bare θ-TaN(0001), ending in Ta, C atom (in CH2; bonded to 2 H, and to 3 Ta of the surface) of reacted SiMe3(NMe2) (split into C4H12NSi (on Ta), CH2 (on Ta) and H (on Ta)), adsorbate coverage of 1.12 per nm² by r2SCAN+rVV10 (remark: the surface is metastable, as it has a lower form; other products may be lower) -> min. C-H bond distance 1.09 angstrom, largest bonded C–H distance 1.15 angstrom, length of the shortest bond from carbon to surface tantalum 2.17 angstrom, distance from C to the farthest surface Ta atom bonded to it 2.35 angstrom, height z (z = 0 at the top heavy atom of the adsorbate-free surface) 1.5 angstrom